Calculations on MgZnO2 (Pmc21) with In on 3.12% of the Mg sites (6.6×10²⁰ cm⁻³) (ordered alloy, periodic array of neutral dopants, at the undoped r2SCAN lattice, no spin-orbit coupling) with LAK on r²SCAN geometries (remark: not checked against measurements) yield a scattering potential of the dopant for conduction electrons (product of cell volume and r.m.s. matrix element, wave vector change 0.56 Å⁻¹, 0.78 eV from the band edge) of 260 eV Å³.

Calculations on an In atom (bonded to 5 O at 2.10 to 2.15 Å) in amorphous In-Zn-O with In:Zn = 5:1 (non-defective cell, melt-quench realization 6) with LAK on r²SCAN geometries (remark: such values missed their lab check, which had only other elements; a learned potential made the glass) yield a C_Q(¹¹⁵In) of 213 MHz.

Calculations on ZnEt2 adsorbed on bare anatase TiO2(001) (molecular adsorption, coverage 0.78 nm⁻²) with r²SCAN+rVV10 (remark: the real surface's reconstruction is left out; the surface is metastable, as it has a lower form; at best metastable, as a reacted form is lower in r2SCAN+rVV10; a bond of the surface opens) yield a shortest C-Ti bond length between adsorbate and surface of 2.27 Å, a shortest H-Ti bond length between adsorbate and surface of 2.14 Å, a shortest Zn-O bond length between adsorbate and surface of 1.93 Å, a largest Zn-C bond length change, adsorbed minus free molecule of 0.218 Å and a largest C-H bond length change, adsorbed minus free molecule of 0.012 Å.

Calculations on Sc on Si's site next to interstitial C in 4H-SiC [P63mc] (4H polytype, charge 0, spin 1/2, on the quasi-cubic site of Si, about Cs symmetry, nucleus: C with 1 C at 1.29 Å, 1 Si at 1.75 Å and 1 Sc at 2.18 Å, part of the defect, 1.29 Å from the atom with the most spin) with HSE06 hybrid DFT yield a principal ¹³C hyperfine coupling constant of smallest magnitude of 0.27 MHz, a principal ¹³C hyperfine coupling constant of intermediate magnitude of 1.88 MHz, a largest-magnitude principal value of the ¹³C hyperfine tensor of 69.6 MHz and a core-polarization correction to the ¹³C Fermi-contact hyperfine coupling of -23.5 MHz.

Calculations on the reaction Si2Cl6* → SiCl2SiCl3* + Cl* on Si/Ti-terminated C54-TiSi2(131) (axes a < b < c) with r²SCAN+rVV10//rev-vdW-DF2 (remark: the same calculation in rev-vdW-DF2 missed its lab check; the saddle is mainly another motion than the bond's breaking) yield an activation energy (Ea) relative to the adsorbed reactant state of 0.19 eV and a TS energy vs. gas-phase reactant of -1.02 eV.

With ωB97M-V/SMD//B3LYP-D4, we obtain for the aqueous cleavage of the Si-Ge bond of SiH2-Ge on an edge of a ten-atom cage cut from silicon and capped with H, as on a (100) face, with Si elsewhere (a cluster model of SiGe) by OH⁻ (with 3 extra water molecules treated explicitly, 1 mol L⁻¹ etchant, direct pathway involving no adduct) (remark: this method missed its lab check; ωB97M-V's barriers for Ge and SiGe are far above those from measured etch rates) a free energy of activation ΔG_act (25 °C, max. rise from reactants or any prior minimum) of 52.2 kJ mol⁻¹, a log₁₀(k_TST/s⁻¹) per bond (25 °C, [etchant] = 1 M) of 3.6 and a log_10 of the second-order transition-state theory rate constant per bond in M⁻¹ s⁻¹ (25 °C, dilute limit) of 3.6.

With HSEsol, we obtain for a magnesium–magnesium defect pair (Mg_Al–Mg_Al) in corundum (alumina) (lowest-energy configuration for each charge state) (remark: the spin is unsure; not checked against measurements) an Ω_rel for q = +1 with EF at the valence-band maximum of 11.1 Å3 and a ΔV_rel (q = +1, EF = EC) of 19.1 Å3.

Calculations on the reaction SiCl2I* → SiClI* + Cl* on Sc/Si-terminated ScSi(010) (axes c < a < b) with rev-vdW-DF2 yield a Si-Cl separation at the saddle point for the dissociating bond of 2.77 Å, a magnitude of the imaginary vibrational wavenumber at the saddle point, slab kept rigid of 99 cm^-1, a net Bader charge on the adsorbate in the activated complex of -1.25 e and a ΔE_ZPE‡ for the forward reaction of -0.01 eV.

With harmonic transition-state theory on optB88-vdW//rev-vdW-DF2, we obtain for the reaction AlH3(N(CH3)3)* → AlH2(N(CH3)3)* + H* on Al/Ir-terminated IrAl(110) precovered with 6.8 Cl per nm² (1.02 nm² surface supercell) (remark: the same calculation in rev-vdW-DF2 missed its lab check on clean surfaces' barriers; the saddle has no imaginary mode on a rigid slab; any barrier to entering the layer is left out; may be too fast, as any rise to the separated fragments isn't counted) a log10 of the unblocked reaction probability per gas-surface encounter at 300 °C (no blocking by the layer) of 0.0.

With r²SCAN with semicore states, we obtain for an O atom (bonded to 3 Ga at 1.84 to 1.89 Å) (the 2nd highest in coupling of 4 such) in Ga₂O₃ with an amorphous structure (non-defective cell, melt-quench realization 5) (remark: such values missed their lab check; a learned potential made the glass) a ¹⁷O quadrupole coupling constant (C_Q) of 6.02 MHz.

With r2SCAN meta-GGA, we obtain for an O atom (neighbours In at 2.07 Å (which has 5 O), Zn at 2.08 Å (4 O), In at 2.12 Å (5 O); 2.0 Å from the defect) at an O vacancy with one H 3.5 Å away (charge -1; as H on metal; the missing O was bonded to 3 In and 1 Zn; the metals nearest to the vacant site are Zn at 1.5 Å, Zn at 1.7 Å, Zn at 1.8 Å, Zn at 2.4 Å and Zn at 3.2 Å) in InGaZnO₄ with an amorphous structure (remark: not checked against measurements; a learned potential made the glass; metals trap two of the electrons, and in HSE06 such forms are almost never as stable as charge +1; includes a lasting rearrangement of the glass; without the cell's charged background, about 0.2 eV higher per unit of positive charge; with the core hole its sign may differ) a ΔEB(O 1s, initial state) with respect to the pristine-film O average of -0.64 eV and an initial-state contribution to the O 1s binding energy shift, referenced to the same atom with no defect present of -0.48 eV.

Calculations on SiHI₂ on the CH₃O-modified NbSi₂(101̄2) slab (silicon termination, initial CH₃O surface density 7.8 per nm²) (1.53 nm² surface supercell) with rev-vdW-DF2 (remark: the surface itself rearranges; includes a transfer of charge that depends on the cell, and is probably overstated) yield a maximum I–Si bond distance in the adsorbate of 2.64 Å and an intra-adsorbate Si–H bond length of 1.52 Å.

With optB86b-vdW on r²SCAN geometries, we obtain for W on Hf's site in HfC [Fm-3m] (remark: not checked against measurements) a solution energy of W relative to bulk W and bulk Hf of 1.85 eV.

Calculations on a beryllium-on-silicon substitution in zircon (ZrSiO₄) (Δμi = 0 for all elements, relative to the elemental phases) with rev-vdW-DF2 with HSE06 band edges (remark: not checked against measurements) yield a ΔHf (EF = E_VBM + Eg/2) of 2.34 eV and a favoured charge state with the Fermi energy at the middle of the band gap of -2 e.

Calculations on an O atom (bonded to 3 Ga at 1.79 to 2.08 Å) in amorphous Ga-Zn-O with Ga:Zn = 2:1 (non-defective cell, melt-quench realization 4) with r²SCAN with semicore states (remark: such values missed their lab check; a learned potential made the glass) yield a ¹⁷O quadrupole coupling constant (C_Q) of 4.67 MHz.

With LAK on r²SCAN geometries, we obtain for an O atom (bonded to 1 In and 2 Ga; 2.79 Å from the defect) at interstitial H (charge +1; as a hydroxyl; nearest metals Ga at 2.5 Å, In at 2.6 Å, In at 2.8 Å, In at 2.8 Å and In at 3.1 Å) in amorphous In-Ga-Zn oxide (In:Ga:Zn = 2:3:1) (remark: such values missed their lab check; a learned potential made the glass) a ¹⁷O quadrupole coupling constant (C_Q) of 4.66 MHz.

Calculations on a surface Hf atom (bonded to 6 O, and to S of the adsorbate; 1.6 Å below the adsorbate-free surface's top heavy atom) beside intact adsorbed COS on hydroxylated monoclinic HfO₂(1̄11) surface (2.3 terminal OH/nm², 2.3 bridging OH/nm²) (at a coverage of 0.76/nm²) with r²SCAN ΔSCF on r²SCAN+rVV10 geometries (remark: its lab check passed, but had no case like this; at best metastable, as a reacted form is lower; less sure for a transition metal in a compound) yield a ΔBE(Hf 4f7/2) vs. the substrate peak of 0.16 eV, an initial-state Hf 4f7/2 chemical shift referenced to the substrate signal of 0.12 eV and a final-state term of ΔEB(Hf 4f7/2) relative to the substrate peak of 0.04 eV.

Calculations on an O atom (bonded to 1 In, 1 Ga and 1 Zn at 1.82 to 2.17 Å) in amorphous InGaZnO_x (In/Ga/Zn molar ratio 3/1/1) (non-defective cell, melt-quench realization 6) with LAK on r²SCAN geometries (remark: such values missed their lab check; a learned potential made the glass) yield a ¹⁷O quadrupole coupling constant (C_Q) of 4.42 MHz.

With CCSD(T) with measured sublimation enthalpies, we obtain for the reaction WH2Cp2(g) + 2 NH3(g) → W(s) + 4 C2H4(g) + 2 HCN(g) a heat of reaction at 298 K (ΔH) of 2.98 eV.

With r2SCAN meta-GGA, we obtain for an O atom (bonded to 3 Ga; 3.75 Å from the defect) at interstitial H (charge +1; as a hydroxyl; nearest metals Ga at 2.5 Å, In at 2.6 Å, Ga at 2.6 Å, In at 2.6 Å and Ga at 2.7 Å) in amorphous In-Ga-O with In:Ga = 1:5 (remark: not checked against measurements; a learned potential made the glass; without the cell's charged background, about 0.2 eV higher per unit of positive charge; with the core hole its sign may differ) a ΔEB(O 1s, initial state) with respect to the pristine-film O average of 0.24 eV and an initial-state contribution to the O 1s binding energy shift, referenced to the same atom with no defect present of 0.16 eV.

Calculations on an antimony-on-nitrogen substitution in wurtzite aluminum nitride [No. 186] (-1 charge state, S = 1/2, symmetry close to Cs) with DD-PBE0 on HSE06 geometries yield a total spin-up minus spin-down population of the Al atoms of 0.64 electrons, a total spin-up minus spin-down population of the N atoms of 0.36 electrons and a total spin-up minus spin-down population of the Sb atoms of 0.00 electrons.

With HSE06 hybrid DFT, we obtain for a tantalum–scandium defect pair (Ta_Zr–Sc_Zr) in baddeleyite (zirconia) (charge +1, spin 1/2, about C1 symmetry, nucleus: O with 3 Zr at 2.06 to 2.16 Å, 2.75 Å from the atom with the most spin) a ¹⁷O principal hyperfine coupling constant (smallest in magnitude) of 0.31 MHz, an intermediate-magnitude principal value of the ¹⁷O hyperfine tensor of 0.50 MHz, a ¹⁷O A-tensor eigenvalue of largest magnitude of -18.0 MHz and a core contribution to the ¹⁷O Fermi contact term of 5.08 MHz.

Calculations on the cleavage of CHCOH* into CCOH* and H* on Al/Cu-terminated η2-CuAl(001) (setting with b shortest and a longest) with rev-vdW-DF2 (remark: this method missed its lab check) yield an activation energy (Ea) relative to the adsorbed reactant state of 1.54 eV and a TS energy vs. gas-phase reactant of -1.07 eV.

Calculations on a vacancy–phosphorus defect pair (V_Ga–P_N) in alpha-gallium nitride (spin-polarized, total moment 1 μB at charge state -2 and 0 μB at charge state -3) with HSE06 hybrid DFT (remark: the same atoms are lower as another defect; such values missed their lab check) yield a lattice relaxation energy in charge state -2, starting from the relaxed structure of charge state -3 of 0.47 eV, a Huang–Rhys S of the final charge state -2 after a vertical transition at the geometry of charge state -3 of 12, an effective vibrational energy ħΩ of the charge -2 state along the -2/-3 configuration coordinate of 31 meV, a lattice relaxation energy in charge state -3, starting from the relaxed structure of charge state -2 of 0.49 eV, a Huang–Rhys S of the final charge state -3 after a vertical transition at the geometry of charge state -2 of 13 and an effective vibrational energy ħΩ of the charge -3 state along the -2/-3 configuration coordinate of 31 meV.

With r²SCAN+rVV10//rev-vdW-DF2, we obtain for Ni(CH₃N(CH₃)CH₂CHN(CH₃)CH₃)/NiAl(100) (Al-terminated) (remark: the same calculation in rev-vdW-DF2 missed its lab check) an energy of formation from Ni(s), CH₄(g), NH₃(g) and H₂(g) of 4.34 eV.

Calculations on C_i near the interface of nitrided SiO₂ with polar-face 4H-SiC (5.4 Å into the 4H-SiC from interface 2, the C face, (000-1), of 4H-SiC against nitrided SiO2, bonded to 1 C + 2 Si at charge +2, bonded to 4 Si at charge -2) with TASK (remark: one site in one model; the defect moves or rebonds away from this site; its depth differs with its charge; the same calculation in HSE06 missed its lab check) yield an effective correlation energy U_eff at charge state -1 of 0.17 eV.

With transition-state theory on RPBE with rev-vdW-DF2's prefactor, we obtain for a single Si adatom on uncoated RuO₂(110) (remark: the same calculation in r2SCAN+rVV10 missed its lab check on barriers; the slab's magnetism may be an artefact) a k_hop per path along the easiest direction (T = 25 °C) of 0.31 s⁻¹, a k_hop per path along the easiest direction (T = 100 °C) of 130 s⁻¹, a k_hop per path along the easiest direction (T = 250 °C) of 120000 s⁻¹ and a k_hop per path along the easiest direction (T = 400 °C) of 5.4e+06 s⁻¹.

With harmonic transition-state theory on RPBE//rev-vdW-DF2, we obtain for the decomposition of SiH₃CH₃* to SiH₂CH₃* + H* over silicon-terminated TaSi₂(101̄2) with preadsorbed bromine (7.9 atoms/nm²) (1.53 nm² surface supercell) (remark: the surface itself rearranges; an adsorbed state may be short-lived; the layer has a lower arrangement that the search missed; the layer rearranges into a higher form than its reference, and a lower one may exist; may include a further rebuilding of the surface; only an estimate, as no saddle converged; the reactant is unbound in this method, so this means little) a log₁₀ of the forward rate constant kf (s⁻¹) at 200 °C of -9.0, a log₁₀ of the forward rate constant kf (s⁻¹) at 300 °C of -5.5 and a log₁₀ of the forward rate constant kf (s⁻¹) at 400 °C of -3.0.

With LAK on r²SCAN geometries, we obtain for an O atom (bonded to 2 In and 1 Zn; 3.69 Å from the defect) at interstitial H (charge -1; as a hydroxyl; nearest metals Ga at 2.3 Å, Zn at 2.6 Å, Ga at 2.6 Å, In at 2.8 Å and In at 2.8 Å) in amorphous InGaZnO_x (In/Ga/Zn molar ratio 2/1/3) (remark: such values missed their lab check; a learned potential made the glass; metals trap two of the electrons, and in HSE06 such forms are almost never as stable as charge +1; includes a lasting rearrangement of the glass) a ¹⁷O quadrupole coupling constant (C_Q) of 3.96 MHz.

With r2SCAN meta-GGA, we obtain for the 10 O atoms (those within 4 Å of the defect) at an O vacancy (charge 0; the missing O was bonded to 1 In and 3 Zn; nearest metals Zn at 1.7 Å, In at 2.4 Å, Zn at 2.4 Å, Zn at 2.7 Å and Zn at 3.0 Å) in amorphous In-Zn-O with In:Zn = 1:2 (remark: not checked against measurements; a learned potential made the glass) an average initial-state O 1s core-level binding energy shift relative to the same atoms in the defect-free structure of 0.06 eV.

Calculations on the Si(NH₂)F₂-N(SiH₃)₂ + NH₄⁺/HF₂⁻ reaction in water (Si–N cleavage, silicon nitride cluster model) (1 M pre-complexed etchant, +3 explicit H2O, associative route) with ωB97M-V/SMD//B3LYP-D4 (remark: this method missed its lab check) yield a Gibbs free energy of the fourth intermediate (adduct) relative to the separated reactants at 25 °C of -48.7 kJ mol⁻¹, a ΔG of TS5 (Si–N cleavage) vs. separated reactants at 25 °C of -33.7 kJ mol⁻¹ and a ΔG(separated reactants → product complex) at 25 °C of -106.2 kJ mol⁻¹.

Calculations on an indium–arsenic defect pair (In_Cd–As_Te) in zinc-blende cadmium telluride [No. 216] (charge 0, atom: Cd with 1 As at 2.62 Å and 3 Te at 2.87 to 2.88 Å, 2.6 Å from the defect) with PBEsol ΔSCF on r²SCAN geometries (remark: such values missed their lab check, which had only other elements) yield a Cd 3d core-level shift relative to the perfect crystal of -0.20 eV.